According to RPBE molecular dynamics, one impact of a neutral 25 eV Ar atom on fluorinated (-111) facet of m-HfO<sub>2</sub> carrying 18.3 F per nm² (incident along the normal, aimed at a point 0.1 Å from the middle of the widest gap between the top atoms, on a line that passes 1.73 Å from F 1.0 Å above the top and 1.85 Å from F 0.3 Å above the top, slab at 0 K) (remark: not checked against measurements; the slab relaxed to another structure in this functional; one trajectory, not a mean) has a kinetic energy of the reflected argon atom of 6.15 eV and a reflected Ar energy as a percentage of its incident energy of 24.6 %.
At the RPBE molecular dynamics level, one impact of a neutral 5 eV Ar atom on (0001) graphite surface (impact at 60° to the surface normal on a slab at 0 K, incoming line at perpendicular distances of 1.79 and 1.37 Å from two uppermost C atoms) (remark: not checked against measurements; the slab relaxed to another structure in this functional; one trajectory, not a mean) shows a kinetic energy of the reflected argon atom of 3.75 eV and a reflected Ar energy as a percentage of its incident energy of 74.9 %.
At the r2SCAN molecular dynamics level, one impact of a neutral 25 eV Ar atom on monolayer of MoS2 (incident along the normal, aimed at a point 0.1 Å from the highest Mo atom, on a line that passes 1.77 Å from S at the top and 1.80 Å from S at the top, slab at 0 K) (remark: not checked against measurements; one trajectory, not a mean) shows a kinetic energy of the reflected argon atom of 4.62 eV, a reflected Ar energy as a percentage of its incident energy of 18.5 %, a polar emission angle of reflected argon, measured from the target normal of 4 ° and a scattering angle θ of reflected argon (from the direction of incidence) of 176 °.
At the r2SCAN molecular dynamics level, one impact of a neutral 25 eV Ar atom on rearranged form of amorphous SiO2 with F (incident along the normal, on a line that passes 0.81 Å from F at the top and 1.47 Å from Si 1.3 Å below the top, slab at 0 K) (remark: not checked against measurements; the total energy wasn't well conserved; one trajectory, not a mean; a learned potential made the glass) shows a kinetic energy of the reflected argon atom of 0.74 eV and a reflected Ar energy as a percentage of its incident energy of 3.0 %.